First-principles data

formula  space group  case  theory  remark  result
AuCu2Zn  Pmm2  (110) surface, 6.5 Å film  HSE06  -  calculated band-gap energy 0.00 eV
L10 NiFe (110) surface  P4/mmm  8.7-Å-thick slab  optB86b-vdW  -  density of states N(E) averaged over approximately E_F ± 0.2 eV 0.892 states/eV per atom; spin polarization around the Fermi energy -60.99 %; highest spin magnetic moment among all atomic sites 2.899 μ_B
TiCuSb  I4/mmm  (001) surface, 6.7 Å film  HSE06  -  density of states N(E) averaged over approximately E_F ± 0.2 eV 0.600 states/eV per atom
Zr₂SnMo₃Se₁₂  P312  -  rev-vdW-DF2  -  ΔE_f -0.63 eV/atom
Fe₃Co₂Pd (101) surface  P4/mmm  10.4-Å-thick slab  r2SCAN  -  average nearest-neighbor distance 2.433 angstrom; film thickness (nucleus to nucleus) 9.544 angstrom; separation of the closest pair of atoms 2.316 angstrom
Na₃MoO₃F₃  R3  neutral sodium vacancy (site 2 of 3), supercell size: 30 atoms  r2SCAN  -  total spin moment m_s of the cell 1 μ_B; highest spin magnetic moment among all atomic sites 0.170 μ_B
Ta₂NbWS₈  Pmm2  neutral tungsten antisite on the tantalum site (site 2 of 2), relative to the pure elements, supercell of 24 atoms  HSE06+D3(BJ)  doubtful: it includes the strain energy of another functional's geometry  E_f 1.00 eV
CdZn₂O₃  Pm  nitrogen on the oxygen site (site 4 of 6), 4.17% N substitution  PBEsol  -  total spin moment m_s of the cell 1.038 μ_B; highest spin magnetic moment among all atomic sites 0.458 μ_B
Fr₂SnI₄ (100) surface  I4/mmm  9.2-Å-thick slab  PBEsol  -  electron affinity (EA) 3.44 eV
Nb4WGe3  I4/mcm  -  r2SCAN  -  ΔE_f -0.45 eV/atom
Fe₄PtPd  F-43m  gold on the iron site, 25% Au substitution  PBEsol+DMFT  -  largest lasting magnetic moment of any d shell in the paramagnetic regime 2.399 μ_B; maximum instantaneous local moment of a d shell 2.677 μ_B
ScRhGaAl₄  P4/mmm  cadmium on the aluminum site, 1/16 substitution  r2SCAN  -  density of states N(E) averaged over approximately E_F ± 0.4 eV 0.270 states/eV per atom
A15 Nb₃In  -  gallium on the niobium site, 1/24 substitution  HSE06  -  density of states N(E) averaged over approximately E_F ± 0.4 eV 0.846 states/eV per atom
PtCu  Pmc2₁  -  MEAM (force field)  -  V/N 13.6 Å3/atom
AuZn5  P-62m  (10-10) surface, 16.5 Å film  HSE03  doubtful: it includes the strain energy of another functional's geometry  γ_surf 0.97 J/m^2
Pd₄Te (001) surface  P-42₁c  5.7-Å-thick slab  vdW-DF2  -  calculated band-gap energy 0.00 eV
NiNbO4  C2/m  (001) surface, 12.2 Å film  r2SCAN  -  density of states N(E) averaged over approximately E_F ± 0.2 eV 0.127 states/eV per atom; spin polarization around the Fermi energy 93.29 %; highest spin magnetic moment among all atomic sites 1.199 μ_B
ScTeI  P3m1  neutral tellurium antisite on the iodine site, relative to the pure elements, supercell of 27 atoms  rVV10  -  E_f 1.62 eV
MgWPd6  P4/mmm  neutral Mg-on-W antisite, 32-atom cell, from the pure elements  HSE06  doubtful: it includes the strain energy of another functional's geometry  E_f -2.54 eV
GaAl₃N₂P₂ (11-20) surface  P3m1  7.0-Å-thick slab  HISS  doubtful: it includes the strain energy of another functional's geometry  γ_surf 0.53 J/m^2
AlPSe₃  C2/m  neutral selenium vacancy (next to 2 Al and 1 P), relative to the pure elements, supercell of 30 atoms  r2SCAN+D3(BJ)  doubtful  E_f 2.03 eV
Mg₄Zr₅ (100) surface  I4/mmm  18.8-Å-thick slab  r2SCAN  -  density of states N(E) averaged over approximately E_F ± 0.2 eV 1.067 states/eV per atom
MgY₃C  Pm-3m  neutral magnesium vacancy, supercell size: 40 atoms  PBEsol  -  density of states N(E) averaged over approximately E_F ± 0.4 eV 0.976 states/eV per atom
Sr2CaMg3  -  (110) film, about 9 Å thick (on the ordered crystal's own axes), with Ba for the outermost Ca  HSE06  -  density of states N(E) averaged over approximately E_F ± 0.2 eV 0.919 states/eV per atom